Simulation summary

SrMgSi2O6 [C2/c] / DFT (PBE) / theoretical density 3.67 g/cc / E$_{hull}$ (compound itself excluded from the hull) 8 meV atom⁻¹ / energy of cohesion 6.00 eV per atom
KAgFe$_{2}$Te$_{4}$ [P2, monoclinic] / r2SCAN meta-GGA / mean atomic volume 33.2 A^3/atom
Li$_{7}$N$_{2}$Cl [Cmcm, orthorhombic] / r2SCAN meta-GGA / theoretical density 1.66 g/cc / energy of cohesion 2.89 eV per atom
MnNi3H4 [Pm-3m] / r2SCAN meta-GGA / heat of formation -0.04 eV per atom
RbKMg$_{2}$F$_{6}$ [Fm$\bar{3}$m, cubic] / r2SCAN meta-GGA / clamped-ion permittivity ε$_{∞}$ computed with the r2SCAN functional 2.08
Ba3PbN [Pm-3m] / DFT (PBE) / mean atomic volume 34.7 A^3/atom
Rb2AuSn [C2/c], no spin / r2SCAN meta-GGA / calculated band-gap energy 0.00 eV
Ru2Os3IrZn2 [P-6m2], no spin / DFT (PBE) / G-modulus 146 GPa / modulus of elasticity 371 GPa
Cs2SiN2 [Ibam] / r2SCAN meta-GGA / net magnetic moment μ 0.00 Bohr magnetons per atom
Sr2Cd2P2Te [R-3m], gap: HSE06, wavelength: 589, thickness: 500 / r2SCAN+rVV10 with independent particles and HSE06's gap, where absorption reaches 1 per μm / photon energy at α = 1 × 10⁴ cm⁻¹ 1.82 eV
MgCdSi2P4 [Pc], gap: HSE06, wavelength: 589, thickness: 500 / r2SCAN with independent particles and HSE06's gap / ε$_{∞}$ (IPA) 8.30
YAcPdSe2S [Cmcm], compare: mixture / RPBE against the same mixture / ΔE$_{RPBE}$ vs. competing-phase mixture 13 meV atom⁻¹
K5Na7O6 [C2] / HSE06 hybrid DFT / calculated minimum direct band gap 3.25 eV
Ho$_{2}$CdS$_{4}$ spinel / r2SCAN+rVV10 / theoretical density 5.47 g/cc / E$_{hull}$ (compound itself excluded from the hull) 4 meV atom⁻¹ [expt.: density 5.35 g/cm³ (spinel, calculated from lattice parameter)]
half-Heusler TaIrGe / DFT (PBE) / heat of formation -0.59 eV per atom
Na$_{2}$CrBr$_{4}$ [C2/m, monoclinic] / r2SCAN+rVV10 / heat of formation -1.43 eV per atom
ordered InBr$_{0.25}$Cl$_{0.75}$ [R3, rhombohedral] / r2SCAN+rVV10 / net magnetic moment μ 0.00 Bohr magnetons per atom
NaBaCeBiO$_{6}$ [F$\bar{4}$3m, cubic] / r2SCAN meta-GGA / mean atomic volume 15.8 A^3/atom
CuCo$_{3}$Ru$_{4}$O$_{12}$ [Im$\bar{3}$, cubic] / r2SCAN meta-GGA / net magnetic moment μ 0.00 Bohr magnetons per atom
Sc$_{3}$V$_{2}$F$_{15}$ [Pmm2, orthorhombic] / r2SCAN+U / heat of formation -3.83 eV per atom
LaIr2B2C [I4/mmm] / r2SCAN meta-GGA / heat of formation -0.64 eV per atom
SrPbSiO$_{3}$(SeO$_{3}$) [Cm, monoclinic] / HSE06 hybrid DFT / calculated band-gap energy 4.80 eV
Ba$_{2}$TmBiO$_{6}$ [R$\bar{3}$, rhombohedral] / DFT (PBE) / mean atomic volume 16.0 A^3/atom
Ba$_{2}$PH [R$\bar{3}$m, rhombohedral] / r2SCAN+rVV10 / theoretical density 4.22 g/cc / E$_{hull}$ (compound itself excluded from the hull) 68 meV atom⁻¹ / energy of cohesion 3.57 eV per atom